First-principles data

Crystal	Symmetry	System	Theory	Remark	Result
hexagonal TiZnGa	P-6m2, #187	-	DFT-HSE06	-	DOS near EF (about ±0.4 eV) 0.300 states/eV per atom
hexagonal HfZrCS	P-6m2, #187	substitutional selenium impurity at the sulfur site (next to 6 Hf), 1 in every 8 substituted	MS0	-	DOS near EF (about ±0.4 eV) 0.210 states/eV per atom
rhombohedral Cu2Al5	R-3m, #166	substitutional tin impurity at the aluminum site (next to 12 Al), 1 in every 35 substituted	DFT-HSE06	-	DOS near EF (about ±0.4 eV) 0.299 states/eV per atom
rhombohedral La8Ir3RhAu3	R-3m, #166	neutral iridium vacancy, 30-atom host supercell	DFT-PBEsol	-	DOS near EF (about ±0.4 eV) 0.679 states/eV per atom
orthorhombic TaV3Mo4	Pmmm, #47	-	r²SCAN+SOC	-	DOS near EF (about ±0.4 eV) 0.811 states/eV per atom
Sc4Pt3Ag	R-3m	-	HISS	-	DOS near EF (about ±0.4 eV) 0.433 states/eV per atom
monoclinic TaSn2S4Se2	C2/m, #12	neutral tantalum-on-tin antisite, 27-atom host supercell	r²SCAN+D3(BJ)	-	DOS near EF (about ±0.4 eV) 0.299 states/eV per atom
AlB2-type TaB2	P6/mmm	Nb substituting for Ta, 1 in 8	WC	-	DOS near EF (about ±0.4 eV) 0.316 states/eV per atom
BaLaTe2	R-3m	P substituting for Te, 1 in 14	DFT-PBEsol	-	DOS near EF (about ±0.4 eV) 0.449 states/eV per atom
triclinic Nb2W2S7Te	P1, #1	neutral sulfur vacancy (site 1 of 7), 24-atom host supercell	MVS	-	DOS near EF (about ±0.4 eV) 0.316 states/eV per atom
monoclinic Zr5TaN6	Pm, #6	substitutional sulfur impurity at the nitrogen site (next to 1 Ta and 5 Zr), 1 in every 12 substituted	DFT-HSE06	-	DOS near EF (about ±0.4 eV) 0.280 states/eV per atom
TaMo3	P4/mmm	V substituting for Mo (site 1 of 4), 1 in 24	DFT-r2SCAN	-	DOS near EF (about ±0.4 eV) 0.541 states/eV per atom
tetragonal GdFeSi	P4/nmm, #129	neutral iron vacancy, 24-atom host supercell	DFT-PBEsol	-	DOS near EF (about ±0.4 eV) 0.931 states/eV per atom; spin polarisation near the Fermi level -5.89 %; total spin magnetic moment of the cell 59.02 μB; maximum site-projected spin moment 7.066 μB
rhombohedral Sc4CoZnGa2	R-3m, #166	substitutional cadmium impurity at the zinc site, 1 in every 4 substituted	r²SCAN+rVV10	-	DOS near EF (about ±0.4 eV) 0.446 states/eV per atom; spin polarisation near the Fermi level 1.67 %; total spin magnetic moment of the cell 2.675 μB; maximum site-projected spin moment 1.675 μB
cubic MgZrPdAg	F-43m, #216	-	DFT-HSE06	-	DOS near EF (about ±0.4 eV) 0.576 states/eV per atom
Co5Ni2Ga	Amm2	-	r²SCAN+rVV10	-	DOS near EF (about ±0.4 eV) 0.789 states/eV per atom; spin polarisation near the Fermi level -60.48 %; maximum site-projected spin moment 1.981 μB
rhombohedral MgTi3Co4	R-3m, #166	substitutional palladium impurity at the cobalt site (next to 6 Co, 1 Mg and 7 Ti), 1 in every 16 substituted	r²SCAN+rVV10	-	DOS near EF (about ±0.4 eV) 0.395 states/eV per atom; spin polarisation near the Fermi level 65.78 %; total spin magnetic moment of the cell 9.068 μB; maximum site-projected spin moment 1.279 μB
cubic Sc4Os7Ge6	Im-3m, #229	substitutional titanium impurity at the scandium site, 1 in every 8 substituted	SOGGA	-	DOS near EF (about ±0.4 eV) 0.664 states/eV per atom
tetragonal MgY2Al	P4/mmm, #123	neutral yttrium-on-aluminum antisite, 32-atom host supercell	DFT-PBEsol	-	DOS near EF (about ±0.4 eV) 0.897 states/eV per atom
Sc2BiO2	I4/mmm	-	DFT-r2SCAN	-	DOS near EF (about ±0.4 eV) 0.118 states/eV per atom
rhombohedral SnGe3Si10	R3m, #160	substitutional antimony impurity at the germanium site (site 2 of 3), 1 in every 9 substituted	BLYP	-	DOS near EF (about ±0.4 eV) 0.175 states/eV per atom
rhombohedral BaRh2Sb	R-3m, #166	-	BEEF-vdW	-	DOS near EF (about ±0.4 eV) 0.514 states/eV per atom
monoclinic Cu8In3Sn	Cm, #8	-	PBEsol+D3(BJ)	-	DOS near EF (about ±0.4 eV) 0.229 states/eV per atom
hexagonal YNi4Ga6	P-6m2, #187	neutral nickel-on-gallium antisite (12-fold site), 33-atom host supercell	MS-PBEl	-	DOS near EF (about ±0.4 eV) 0.427 states/eV per atom
tetragonal TaW2Mo4	I4mm, #107	-	BEEF-vdW	-	DOS near EF (about ±0.4 eV) 0.485 states/eV per atom
trigonal TiPt2Se3Te3	P3m1, #156	-	rVV10	-	DOS near EF (about ±0.4 eV) 0.510 states/eV per atom; spin polarisation near the Fermi level 27.83 %; maximum site-projected spin moment 0.384 μB
tetragonal Cu2NiZnTe4	I-42m, #121	substitutional bismuth impurity at the tellurium site, 1 in every 16 substituted	DFT-PBEsol	-	DOS near EF (about ±0.4 eV) 0.665 states/eV per atom
orthorhombic TaNb7P8	Cmm2, #35	neutral niobium vacancy (site 1 of 4), 32-atom host supercell	DFT-r2SCAN	-	DOS near EF (about ±0.4 eV) 0.385 states/eV per atom
tetragonal Ta2MoAlN2	P4/nmm, #129	substitutional iron impurity at the aluminum site, 1 in every 8 substituted	r²SCAN+rVV10	-	DOS near EF (about ±0.4 eV) 0.282 states/eV per atom
cubic YScRhNi	F-43m, #216	-	mBEEF	-	DOS near EF (about ±0.4 eV) 0.598 states/eV per atom
Mn3Al2Si3	P-1	P substituting for Si (next to 1 Al and 6 Mn), 1 in 12	r²SCAN+rVV10	doubtful: the cells may be in different spin or electronic states, so their differences needn't come from the stated change	DOS near EF (about ±0.4 eV) 0.346 states/eV per atom; spin polarisation near the Fermi level -60.63 %; maximum site-projected spin moment 2.314 μB
Sc3InS	R-3m	-	vdW-DF3-opt1	-	DOS near EF (about ±0.4 eV) 0.633 states/eV per atom